DFT results

When Ti3AlN (space group Pm-3m) is calculated with RPBE, the average volume per atom is 14.4 Å³ per atom. When Cd5ZnSSe5 (space group Cm) (under uniaxial strain of +2.4% in the [010] direction) is calculated with PET-OMat-S (machine-learned potential), the average volume per atom is 28.4 Å³ per atom.